Calculated properties

Calculations on the etch step (*O)2Si(OH)2 + HCl(g) + H2O(g) → (*O)2SiCl(OH) + H2O(g) + H2O(g) (HCl replacing OH, with H2O as the proton's relay) on OH-terminated α-quartz SiO2(0001) (9.7 geminal silanols/nm²) (1.44 nm² cell) with ωB97M-V//r2SCAN+rVV10 with a CCSD(T) cluster correction (remark: r2SCAN+rVV10 missed its lab check on barriers; a higher saddle may lie on the way; the saddle covers only a later part of the step; the saddle covers only part of the step) yield a reverse barrier (from the adsorbed products) of 0.58 eV.
With HISS, we obtain for a dangling bond on an N atom bonded to three Ga, near the Al2SiO5–GaN(0001) interface (1.0 Å into the GaN from interface 2, the N face, (000-1), of GaN against Al2SiO5, total charge 0, reaction: N-H → bare N + H on a nearby anion) (remark: one path at one site in one model; the products have a lower arrangement; not checked against measurements) a reverse barrier of 0.11 eV and a reaction energy (final less initial state) of 1.82 eV.
With r2SCAN+rVV10, we obtain for the etch step *Ta + *OH + HF(g) → *Ta-F + H2O(g) (HF turning OH into H2O) on amorphous Ta2O5 with 4.7 OH per nm² (at a site with one Ta that starts bonded to O at 1.90, O at 1.90, O at 1.90, O at 2.04, O at 2.09 and O at 2.10 Å, 1.27 nm² cell) (remark: not checked against measurements; a higher saddle may lie on the way; one patch of a glass that a learned potential made; the saddle covers only a later part of the step; the saddle covers only part of the step; the surface is metastable, as it has a lower form) a reverse barrier (from the adsorbed products) of 0.35 eV.
Calculations on an O vacancy near the interface of orthorhombic HfO2(100) on amorphous SiO2 (5.0 Å into the amorphous SiO2 from interface 1, total charge 0, reaction: Si-Si + a free H atom → Si• + H-Si, or a bridge of H) with RPBE (remark: one path at one site in one model; an end point may not be fully relaxed; may include a change elsewhere in the stack; not checked against measurements) yield a reverse barrier of 1.41 eV.